rhombohedral HgCaO₂ [R3̄m], (112̄0)-oriented surface, 3.6 Å film by HSE12 → ionization energy 6.91 eV
tetragonal In₂KClBr₂ [I4/mmm], (110)-oriented surface, 12.9 Å film by PBEsol → ionization energy 4.75 eV
rhombohedral AlAgSe₂ [R3̄m], (112̄0)-oriented surface, 3.7 Å film by r2SCAN → ionization energy 6.14 eV
monoclinic AlGa₂InO₆ [C2/c], (010)-oriented surface, 9.0 Å film by sX-LDA → ionization energy 7.96 eV
rhombohedral Co₂Se₃ [R3̄c], (0001)-oriented surface, 7.7 Å film by HSE06 → ionization energy 5.82 eV
monoclinic GaIn₃NAs₃ [Cm], (010)-oriented surface, 10.1 Å film by r2SCAN → ionization energy 5.16 eV
monoclinic Hf₄SSe₆Te [Cm], two-dimensional structure, 2 layers by r²SCAN+D3(BJ) → ionization energy 5.45 eV
trigonal AlIn₃As₂Sb₂ [P3m1], (112̄0)-oriented surface, 8.8 Å film by PBEsol → ionization energy 4.93 eV